Calculated properties

We ran LAK ΔSCF on r2SCAN geometries on a Ga atom (with a share of the trapped electrons; neighbours O at 1.86, 1.93 and 1.98 Å; nearest metal Ga at 2.44 Å; 1.39 Å from the defect) at an O vacancy with one H 3.0 Å away (charge -1; as H on metal; the missing O was bonded to 3 Ga; the metals nearest to the vacant site are Ga at 1.4 Å, Ga at 1.7 Å, Ga at 2.2 Å, Ga at 3.5 Å and Ga at 3.5 Å) in amorphous In-Ga oxide (In:Ga = 1:5) (remark: not checked against measurements; a learned potential made the glass; metals trap two of the electrons, and in HSE06 such forms are almost never as stable as charge +1; includes a lasting rearrangement of the glass; without the cell's charged background, about 0.2 eV higher per unit of positive charge) and found that its core-level Ga 2p binding-energy shift (relative to its element's mean in the defect-free film) is -0.37 eV. We ran HSE06 ΔSCF on r2SCAN geometries on a Ga–N defect pair (Ga_Hf–N_O) in ZrHfO4 [Pc, monoclinic] (polar orthorhombic phase, Hf and Zr in alternate (001) planes, charge +2, on the O site with 2 Hf at 2.12 to 2.24 Å and 2 Zr at 2.15 to 2.26 Å, atom: Ga with 4 O at 1.85 to 2.02 Å and 1 N at 1.96 Å, part of the defect) (remark: such values missed their lab check, which had only other elements) and found that its core-level Ga 2p binding-energy shift (relative to Ga on Hf's site at charge -1) is 0.27 eV.